r²SCAN run on CuAuCdSiTe4 (space group I-4) finished: computed band gap = 0.37 eV
r2SCANh run on NiO (space group R-3m), -1% uniaxial strain along [1-100] finished: net moment = 0.00 μB per atom
GGA-PBEsol run on Cd₂Li₂BrCl₅ (space group P1, No. 1) finished: lowest optical phonon at the zone centre (negative if imaginary) = 64.13 cm⁻¹, mean electronic relative permittivity = 3.740, long-wavelength refractive index (mean over directions) = 1.934
GGA-PBEsol run on PdSr₃Ba₂ (space group Immm, No. 71), -2.4% equibiaxial strain in (001) finished: lowest optical phonon at the zone centre (negative if imaginary) = 29.79 cm⁻¹
GGA-PBEsol run on YRbSeTe (space group R3m, No. 160) finished: volume = 32.6 Å³ per atom
GGA-PBEsol run on Mg3PBrI2 (space group Pm) finished: shear modulus (Hill average) = 7.80 GPa, Young's modulus (Hill average) = 20.49 GPa, Poisson's ratio (Hill average) = 0.314, longitudinal speed of sound in a polycrystal = 2.996 km/s, transverse speed of sound in a polycrystal = 1.561 km/s
GGA-PBEsol run on Ru₃Ti₂Sb₂ (space group R3m, No. 160) finished: elastic Debye temperature = 407.1 K
r²SCAN run on GaAuS₂ (space group I-42d, No. 122) finished: computed band gap = 0.36 eV